Calculated properties

Reacted SiH2 (inserted into a surface Si-O bond) on OH-terminated amorphous SiO2 (4.1 OH nm⁻²) (adsorption density 0.69 nm⁻²) was studied in r2SCAN on r2SCAN+rVV10 geometries (remark: one small patch, and a learned potential made the glass; the surface is metastable, as it has a lower form; other products may be lower), where its shift of the vacuum level by the adsorbate (relative to the adsorbate-free surface) equals -0.24 eV.